saddle-point configuration for an inward H hop at the Ir(100) surface, 1.7 hydrogen atoms nm⁻², on the path linking the energetically preferred shallow (≤ 2.15 Å) and deeper (2.15–4.3 Å) subsurface positions by rev-vdW-DF2 (remark: the real surface reconstructs, unlike this one) -> largest displacement of a host atom 0.15 Å, strain energy of the host lattice 0.40 eV
the transition state for diffusion of H into the Al/Sc-terminated Al3Sc(111) surface, 1.1 H atoms/nm², between its most stable site on the surface and that up to 2.15 Å deep by rev-vdW-DF2 -> largest displacement of a host atom 0.27 Å, strain energy of the host lattice 0.14 eV
subsurface H interstitial at the Mo(321) stepped surface, most favorable subsurface site in the 2.15–4.3 Å depth range for the most weakly adsorbed atom at a coverage of 10.8 H atoms per nm² (6 per supercell), the rest left on the surface by rev-vdW-DF2 -> largest displacement of a host atom (in the cell, from all its H atoms together) 0.16 Å, strain energy of the host lattice (in the cell, from all its H atoms together) 0.42 eV
interstitial F atom beneath the tetragonal MoSi2(112) surface with Si termination, most favorable subsurface site in the 2.15–4.3 Å depth range for the most weakly adsorbed atom at a coverage of 4.8 F atoms per nm² (4 per supercell), the rest left on the surface by rev-vdW-DF2 (remark: metastable, as a structure with a displaced host atom lies lower) -> largest displacement of a host atom (in the cell, from all its F atoms together) 0.98 Å, strain energy of the host lattice (in the cell, from all its F atoms together) 2.42 eV
atomic N on the ferromagnetic Co(0001) surface, nitrogen coverage of 2.1 nm⁻², most stable position by rev-vdW-DF2 -> largest displacement of a host atom 0.08 Å, strain energy of the host lattice 0.12 eV
subsurface interstitial H under the Ru/Si-terminated CsCl-type RuSi(110) surface, 7 H adatoms per cell (9.6 nm⁻²), the most weakly bound one moved to its preferred subsurface site no deeper than 2.15 Å while the rest remain adsorbed by rev-vdW-DF2 -> largest displacement of a host atom (in the cell, from all its H atoms together) 0.45 Å, strain energy of the host lattice (in the cell, from all its H atoms together) 0.72 eV
atomic H on the Ru(10-10) surface, 1.4 H atoms/nm², most stable site by rev-vdW-DF2 -> largest displacement of a host atom 0.04 Å, strain energy of the host lattice 0.02 eV
TS for O penetration into the Ni/Si-terminated NiSi(111) surface, axes b < a < c, the most weakly bound atom of an adsorbed layer of 5.2 O atoms/nm² (4 per cell), with the others left on the surface, between its most stable site up to 2.15 Å deep and that 2.15 to 4.3 Å deep by rev-vdW-DF2 (remark: the layer reconstructs the surface, and other reconstructions may be lower) -> largest displacement of a host atom (in the cell, from all its O atoms together) 1.05 Å, strain energy of the host lattice (in the cell, from all its O atoms together) 2.86 eV
transition state of boron in-diffusion at the aluminum-terminated RuAl(100) surface, boron coverage 1.4 nm⁻², connecting the most favorable sites on the surface and at most 2.15 Å beneath it by rev-vdW-DF2 -> largest displacement of a host atom 0.84 Å, strain energy of the host lattice 2.63 eV